{"compound": "polar orthorhombic Hf0.5Zr0.5O2 with Ge substituting for 6.25% of the cations", "system": "(111) film, +2% biaxial strain, Hf15Zr15Ge2O64 SQS cell, homogeneous polarization switching via Pbcm with O crossing the cation planes", "method": "DFT-LDA", "remark": "the same calculation in r2SCAN+rVV10 missed its lab check; real films switch at far lower fields", "intrinsic coercive field from the path's steepest slope (forward) [MV/cm]": 20.9, "intrinsic coercive field from the path's steepest slope (backward) [MV/cm]": 18.6}
{"compound": "wurtzite AlN with La on 8.33% of the cation sites", "system": "(0001) film at -1% biaxial strain, one quasi-random Al44La4N48 cell, uniform polarization reversal through the layered hexagonal structure", "method": "DFT-LDA", "remark": "the same calculation in r2SCAN+rVV10 missed its lab check; real films switch at far lower fields", "intrinsic coercive field from the path's steepest slope (forward) [MV/cm]": 40.7, "intrinsic coercive field from the path's steepest slope (backward) [MV/cm]": 39.9}
{"compound": "polar orthorhombic ZrO2 with Ce substituting for 12.5% of the cations", "system": "zero external stress, single Zr28Ce4O64 SQS cell, concerted ferroelectric switching by O migration across the cation layers via Pbcm", "method": "r²SCAN", "remark": "the same calculation in r2SCAN+rVV10 missed its lab check; real films switch at far lower fields", "intrinsic coercive field from the path's steepest slope (forward) [MV/cm]": 13.5, "intrinsic coercive field from the path's steepest slope (backward) [MV/cm]": 13.4}
{"compound": "noncentrosymmetric orthorhombic Pca2₁ polymorph of HfO2", "system": "(111) film, biaxial strain ε = 0%, uniform switching, oxygen passing through the cation planes via the Pbcm structure", "method": "DFT-LDA", "remark": "the same calculation in r2SCAN+rVV10 missed its lab check; real films switch at far lower fields", "intrinsic coercive field from the path's steepest slope (forward) [MV/cm]": 18.7, "intrinsic coercive field from the path's steepest slope (backward) [MV/cm]": 18.7}
{"compound": "w-AlN with 6.25% Si and 2.08% compensating vacancies on the cation sublattice", "system": "fully relaxed, one Al44Si3N48 SQS, uniform switching through the layered hexagonal (P6_3/mmc) structure", "method": "r²SCAN+rVV10", "remark": "this method missed its lab check; real films switch at far lower fields", "intrinsic coercive field from the path's steepest slope (forward) [MV/cm]": 31.2, "intrinsic coercive field from the path's steepest slope (backward) [MV/cm]": 31.3}
{"compound": "wurtzite-type Al0.75Sc0.25N with yttrium substituted on 8.33% of the cation sites", "system": "ε = -3% (biaxial), (0001) film, Al32Sc12Y4N48 SQS supercell, collective wurtzite-to-wurtzite inversion via the layered-hexagonal geometry", "method": "r²SCAN", "remark": "the same calculation in r2SCAN+rVV10 missed its lab check; real films switch at far lower fields", "intrinsic coercive field from the path's steepest slope (forward) [MV/cm]": 39.9, "intrinsic coercive field from the path's steepest slope (backward) [MV/cm]": 39.0}
{"compound": "polar orthorhombic (Pca21) Hf0.5Zr0.5O2 with Yb on 6.25% of the cation sites and compensating vacancies on 1.56% of the O sites", "system": "zero external stress, single Hf15Zr15Yb2O63 SQS cell, concerted ferroelectric switching by O migration across the cation layers via Pbcm", "method": "DFT-LDA", "remark": "the same calculation in r2SCAN+rVV10 missed its lab check; real films switch at far lower fields", "intrinsic coercive field from the path's steepest slope (forward) [MV/cm]": 18.4, "intrinsic coercive field from the path's steepest slope (backward) [MV/cm]": 16.5}
{"compound": "wurtzite-type GaN with boron substituted on 16.7% of the cation sites", "system": "ε = -2% (biaxial), (0001) film, Ga40B8N48 SQS supercell, collective wurtzite-to-wurtzite inversion via the layered-hexagonal geometry", "method": "GGA-PBEsol", "remark": "the same calculation in r2SCAN+rVV10 missed its lab check; real films switch at far lower fields", "intrinsic coercive field from the path's steepest slope (forward) [MV/cm]": 45.4, "intrinsic coercive field from the path's steepest slope (backward) [MV/cm]": 43.2}
{"compound": "polar orthorhombic (Pca21) ZrO2 with Ga on 3.12% of the cation sites and Ta on 3.12% of the cation sites", "system": "stress-free, one quasi-random Zr30GaTaO64 cell, uniform polarization reversal through the tetragonal structure", "method": "r²SCAN", "remark": "the same calculation in r2SCAN+rVV10 missed its lab check; real films switch at far lower fields", "intrinsic coercive field from the path's steepest slope (forward) [MV/cm]": 6.5, "intrinsic coercive field from the path's steepest slope (backward) [MV/cm]": 8.3}
{"compound": "polar o-phase HfO2 with Si replacing 6.25% of the cations plane by plane, in adjacent cation planes normal to its b axis", "system": "polarization flipped uniformly in a stress-free Hf30Si2O64 cell, polar layers and nonpolar spacers trading roles", "method": "DFT-LDA", "remark": "the same calculation in r2SCAN+rVV10 missed its lab check; real films switch at far lower fields", "intrinsic coercive field from the path's steepest slope (forward) [MV/cm]": 5.8, "intrinsic coercive field from the path's steepest slope (backward) [MV/cm]": 9.0}
{"compound": "wurtzite-type GaN with gadolinium substituted on 16.7% of the cation sites", "system": "ε = +2% (biaxial), (0001) film, Ga40Gd8N48 SQS supercell, collective wurtzite-to-wurtzite inversion via the layered-hexagonal geometry", "method": "DFT-LDA", "remark": "the same calculation in r2SCAN+rVV10 missed its lab check; real films switch at far lower fields", "intrinsic coercive field from the path's steepest slope (forward) [MV/cm]": 31.5, "intrinsic coercive field from the path's steepest slope (backward) [MV/cm]": 31.6}
{"compound": "polar orthorhombic (Pca21) Hf0.5Zr0.5O2 with Nb on 12.5% of the cation sites and compensating vacancies on 3.12% of the cation sites", "system": "stress-free, one quasi-random Zr14Hf13Nb4O64 cell, uniform polarization reversal with oxygen crossing the cation planes, through Pbcm", "method": "r²SCAN+rVV10", "remark": "this method missed its lab check; real films switch at far lower fields", "intrinsic coercive field from the path's steepest slope (forward) [MV/cm]": 16.7, "intrinsic coercive field from the path's steepest slope (backward) [MV/cm]": 18.4}